Calculated properties

compound; system; theory; remark; result
Ge-Ge scission by HF2⁻(aq) (Ge model cluster: Ge(GeH3)(OH)2-GeH3); 3 extra explicit H2O, [etchant] = 1 M, associative pathway; PBE0-D3(BJ)/SMD//B3LYP-D4; "this method missed its lab check; a lower path may exist; ωB97M-V's barriers for Ge and SiGe are far above those from measured etch rates"; "maximum Gibbs energy rise from the reactants or any minimum to a later transition state at 25 °C 135.2 kJ mol⁻¹; log10 of the Eyring rate constant per bond (s⁻¹) at 25 °C and 1 M etchant -10.9"
reaction Mo(cyclo[CCHCHCHCH])* → Mo* + cyclo[CCHCHCHCH]* on Si-terminated tetragonal MoSi2(112); -; harmonic transition-state theory on rev-vdW-DF2; this method missed its lab check on barriers; "log10 of the rate constant of the forward reaction in s⁻¹ at 200 °C -18.3; log10 of the rate constant of the forward reaction in s⁻¹ at 300 °C -12.6; log10 of the rate constant of the forward reaction in s⁻¹ at 400 °C -8.6; log₁₀(k_−1/s⁻¹), reverse step, per site with θ = 1 for each reacting adsorbate, T = 300 °C 5.2"
gas-phase dissociation Mg(tBu)Cl⁻ → Mg(tBu)⁻ + Cl; -; ωB97M-V//ωB97X-D3(BJ); not checked against measurements; dissociation energy at 0 K 4.45 eV
gaseous GeMe3(NHMe); name: trimethyl(methylamino)germane; PBE0-D3(BJ)//ωB97X-D3(BJ); not checked against measurements; "vertical ionization potential 8.14 eV; adiabatic ionization energy (AIE) 7.52 eV"
Mo(110) with half a monolayer of O adsorbed at three-fold hollows in a (2×1) pattern; C atom (bonded to 3 H and C) of intact adsorbed MeCHO, areal coverage of 0.89 per square nanometer; r2SCAN on r2SCAN+rVV10 geometries; -; "Q_Bader of C (ground state) 0.06 e; Bader charge of C with the core hole (hole charge included) -1.12 e; ΔN_Bader of the adsorbate (core-hole state minus ground state, overestimates charge transfer) 0.48"
the gas-phase dissociation MoBr(CO) → MoBr + CO; -; PBE0-D3(BJ)//ωB97X-D3(BJ); not checked against measurements; bond dissociation energy (BDE) at 0 K 1.54 eV
amorphous In-Zn-O with In:Zn = 1:1; O atom (bonded to 3 In and 1 Zn at 2.02 to 2.20 Å), defect-free, melt-quenched sample 4; r2SCAN with semicore states; "such values missed their lab check; a learned potential made the glass"; ¹⁷O quadrupole coupling constant (C_Q) -1.31 MHz
regular arsenic-arsenic bond near the interface of Al2O3 with the arsenic-terminated (001) face of In0.5Ga0.5As; 1.2 Å inside the In0.5Ga0.5As from interface 1, where its top As-terminated (001) surface meets Al2O3; TASK; "one site in one model; shallow levels aren't counted"; charge state with the lowest formation energy at every Fermi level in the In0.5Ga0.5As gap 0.00 e
m-ZrO2; Hg substituting for Zr, spin magnetic moments of 0 and 1 μB in charge states 0 and -1, respectively, metastable in charge state -1; HSE06; "one charge is never the lowest (negative U); the host also self-traps holes; such values missed their lab check"; FWHM at 0 K of the luminescence from hole capture by a centre of charge -1 0.46 eV
gas-phase ion-pair formation e⁻ + Co(MeCp)H → CoH⁺ + MeCp⁻ + e⁻; -; r2SCAN-D4//ωB97X-D3(BJ); not checked against measurements; thermochemical onset at 0 K 9.87 eV
the gas-phase ligand exchange Si(CH3)4 + BH3 → SiH(CH3)3 + BH2CH3; -; transition-state theory with Eckart tunneling on ωB97M-V//ωB97X-D3(BJ); not checked against measurements; "log10 k at 100 °C (high-pressure limit, k in cm³ molecule⁻¹ s⁻¹) -20.9; log10 k at 200 °C (high-pressure limit, k in cm³ molecule⁻¹ s⁻¹) -19.3; log10 k at 300 °C (high-pressure limit, k in cm³ molecule⁻¹ s⁻¹) -18.3; log10 k at 400 °C (high-pressure limit, k in cm³ molecule⁻¹ s⁻¹) -17.5"
reactant complex of the gas-phase ligand exchange TiCpCl3 + AlH3 → TiHCpCl2 + AlH2Cl; singlet state; ωB97X-D3(BJ); -; "distance between the Al and Cl atoms that become bonded in the reaction 2.45 Å; Al-Cl MBO (bond formed on reaction) 0.40"